Calculated properties

Task: estimate the GGA-PBEsol result for niobium replacing silver at the pure edge (1/2)⟨110⟩ dislocation in metallic silver (Ag) (Fm$\bar{3}$m) (b = 1/2⟨110⟩, line direction ⟨112⟩, slip plane (111), defect spacing of 9.9 Å along the line) (remark: the same calculation in r2SCAN missed its lab check; only the best place tried, as it's hardly bound or is repelled).
Answer: dislocation binding energy E$_{b}$ (E$_{b}$ > 0 means attraction) -0.02 eV

Task: estimate the HSE06 on r²SCAN geometries result for an O atom (bonded to 1 Ga and 3 Zn; to 1 Ga and 2 Zn without the defect; 3.22 Å from the defect) at interstitial H (charge -1; as H on metal; nearest metals Zn at 1.6 Å, Zn at 2.0 Å, Zn at 2.4 Å, Ga at 2.5 Å and Ga at 2.9 Å) in amorphous Ga-Zn oxide (Ga:Zn = 1:2) (remark: such values missed their lab check; a learned potential made the glass; usually not the lowest form at this charge; includes a lasting rearrangement of the glass).
Answer: ¹⁷O NMR quadrupolar coupling parameter C_Q 3.75 MHz

Task: estimate the HSE result for Al-site Ir in ordered AlSb$_{0.75}$As$_{0.25}$ (P$\bar{4}$3m) (ordered phase of the alloy) (remark: spin-orbit coupling matters here, and is left out; less sure for a partly filled d or f shell; a lower state may be missing).
Answer: (+1/0) defect level above the top of the valence band 0.36 eV, (+1/0) defect level below the bottom of the conduction band 1.06 eV, (0/-1) defect level above the top of the valence band 1.07 eV and (0/-1) defect level below the bottom of the conduction band 0.35 eV

Task: estimate the r²SCAN+rVV10 result for a gain peak (mostly the umbrella of CH3 bonded to Al; the lower in wavenumber of 2 such) in the infrared difference spectrum (after less before, reacting groups only, field normal to the surface, 20 cm-1 line width) of the step O-SiMe3* + Al2Me6 → O-Al2Me5* + SiMe4 (earlier: SiMe3(NMe2) binds at O-H and loses NMe2 as HNMe2) on (0001)-oriented α-Al$_{2}$O$_{3}$ with a hydroxylated surface (15.3 bridging OH sites/nm²) (supercell cross-section 1.4 nm²) (remark: not checked against measurements; the product may have lower forms).
Answer: gain in integrated IR intensity per cell, taken as that of one line of matching height 24 km/mol

Task: estimate the DD-PBE0 on HSE06 geometries result for a complex of Hf-site Y and Hf-site Ga in ordered Hf$_{0.5}$Zr$_{0.5}$O$_{2}$ (Pc) (polar orthorhombic phase, Hf and Zr in alternate (001) planes, charge -1, spin 1/2, about C1 symmetry, nucleus: Hf with 7 O at 2.05 to 2.24 Å, 3.64 Å from the atom with the most spin) (remark: a lower, rearranged state exists; the isotropic part lacks core polarization).
Answer: ¹⁷⁷Hf isotropic hyperfine parameter a$_{iso}$ -8.78 MHz and ¹⁷⁷Hf dipolar HFC A$_{dip}$ (A∥ = A$_{iso}$ + 2A_dip) 0.30 MHz

Q: What does harmonic transition-state theory on r²SCAN+rVV10//rev-vdW-DF2 give for the reaction Rh(EtCp)(chd)* → Rh(cyclo[C(CHCH3)CHCHCHCH])(chd)* + H* on Rh(211) precovered with 11.2 H per nm² (1.78 nm² cell, chd: 1,3-cyclohexadiene) (remark: the same calculation in rev-vdW-DF2 missed its lab check on clean surfaces' barriers; the slab's lower magnetic state isn't used; may be too fast, as any rise to the separated fragments isn't counted)?
A: The log₁₀ of the forward rate constant k$_{f}$ (s⁻¹) at 200 °C is 8.7, the log₁₀ of the forward rate constant k$_{f}$ (s⁻¹) at 300 °C is 9.4, the log₁₀ of the forward rate constant k$_{f}$ (s⁻¹) at 400 °C is 9.9 and the log10 γ (reaction probability per gas-phase collision with the surface, no blocking by the layer, 300 °C) is 0.0.

Q: What does r²SCAN+rVV10 on r²SCAN geometries give for an extra silver atom in organosilicate glass (SiCOH) with one methyl group per three Si (q = +1 e, Fermi level in mid-gap, arithmetic mean over the global-minimum sites of the cells) (remark: not checked against measurements; the glass is a bond-switching model)?
A: The solution energy referenced to bulk Ag is 1.90 eV and the incorporation energy relative to an isolated Ag atom is -1.27 eV.

Task: estimate the r²SCAN result for an ordered alloy with zirconium at a site fraction x = 1/8 on the titanium sublattice of titanium(III) nitride (TiN) (Fm$\bar{3}$m) (neutral Ti7ZrN8 cell of symmetry Fm-3m, in tension along [100], other stresses relaxed).
Answer: true tensile stress at 1% strain 5.09 GPa, true tensile stress at 2.5% strain 11.7 GPa, true tensile stress at 5% strain 20.6 GPa, true tensile stress at 7.5% strain 26.9 GPa, true tensile stress at 10% strain 30.9 GPa and true tensile stress at 12.5% strain 32.5 GPa

Q: What does G0W0@ωB97X-D3(BJ)//ωB97X-D3(BJ) give for gaseous MgH(NEtMe) (name: (ethylmethylamido)hydridomagnesium) (remark: not checked against measurements)?
A: The BE of occupied level 8 (levels counted from the highest, degeneracies grouped) is 14.9 eV, the BE of occupied level 9 (levels counted from the highest, degeneracies grouped) is 15.6 eV, the BE of occupied level 10 (levels counted from the highest, degeneracies grouped) is 15.9 eV, the BE of occupied level 11 (levels counted from the highest, degeneracies grouped) is 19.2 eV, the BE of occupied level 12 (levels counted from the highest, degeneracies grouped) is 21.2 eV and the BE of occupied level 13 (levels counted from the highest, degeneracies grouped) is 24.1 eV.

Task: estimate the binary-encounter-Bethe (BEB) theory on G0W0 levels//ωB97X-D3(BJ) result for gaseous Ga(iPr) (name: isopropylgallium) (remark: this method missed its lab check).
Answer: peak electron-impact TICS 12.9 Å²

Task: estimate the PBEsol on r²SCAN+rVV10 geometries result for a free-standing (010) film of 2 cation layers cut from polar orthorhombic (Pca21) HfO2 (polar axis c, bare) (remark: not checked against measurements; it may have no barrier to the lower form; only metastable).
Answer: γ$_{surf}$ (mean of both faces) 1.79 J m-2, energy measured from that of the bulk P21/c monoclinic structure 1533.0 meV per cation and size of the vacuum-level shift from one face to the other 0.01 eV

Task: estimate the LAK on r²SCAN geometries result for an O atom (bonded to 4 In; 2.93 Å from the defect) at an O vacancy with one H 2.1 Å away (charge -1; as H on metal; the missing O was bonded to 3 In; the metals nearest to the vacant site are In at 1.7 Å, In at 1.8 Å, In at 2.2 Å, In at 3.6 Å and In at 3.9 Å) in amorphous indium-zinc oxide (5:1 In:Zn) (remark: such values missed their lab check; a learned potential made the glass; the structure isn't a minimum in HSE06; metals trap two of the electrons, and in HSE06 such forms are almost never as stable as charge +1).
Answer: ¹⁷O NMR quadrupolar coupling parameter C_Q 1.71 MHz

Task: estimate the binary-encounter-Bethe (BEB) theory on G0W0 levels//ωB97X-D3(BJ) result for gaseous GeH3(NEtMe) (name: (ethylmethylamino)germane) (remark: not checked against measurements).
Answer: total ionization cross section at an incident electron energy of 70 eV 16.1 Å², total ionization cross section at an incident electron energy of 100 eV 15.5 Å², total ionization cross section at an incident electron energy of 200 eV 12.0 Å², total ionization cross section at an incident electron energy of 500 eV 6.91 Å² and total ionization cross section at an incident electron energy of 1000 eV 4.15 Å²

Task: estimate the GGA-PBEsol result for the band of the Si-H stretch of SiH bonded to two Cl and Ge (one mode per cell) at the reacting site after the step SiHCl3(g) → SiHCl2* + Cl* (at two bonded surface atoms (bare Ge and bare Ge)) on otherwise H-covered Si(110) (1.3 nm² cell) (remark: not checked against measurements; the product may have lower forms; rough, from few k-points).
Answer: infrared intensity per cell, sum of the two in-plane polarizations 230 km/mol

Q: What does r²SCAN give for a complex of an O interstitial and an O interstitial in m-zirconium oxide (charge +1, at a 3-fold site of O, C1 symmetry, local vibrational mode: the highest of 2, mainly a stretch of O-O) (remark: its lab check passed, but had no case like this)?
A: The wave number within the harmonic approximation is 946 cm-1, the harmonic vibrational wavenumber after ¹⁶O → ¹⁸O substitution of both defect O atoms is 922 cm-1 and the localized-mode frequency in the harmonic approximation with an O at 1.39 Å from the defect's O labeled as ¹⁸O rather than ¹⁶O is 916 cm-1.

Task: estimate the transition-state theory on RPBE result for an isolated Pt adatom on Al(111) under 1.5% biaxial tensile strain (remark: not checked against measurements; the adatom is metastable, as it's lower once it enters or rearranges the surface; the prefactor is assumed, and may be tenfold off; only a scale, as the barrier is under 3 kT).
Answer: site-to-site jump frequency per path along the easiest direction at 100 °C 5.4e+11 s⁻¹, site-to-site jump frequency per path along the easiest direction at 250 °C 1.6e+12 s⁻¹ and site-to-site jump frequency per path along the easiest direction at 400 °C 3.2e+12 s⁻¹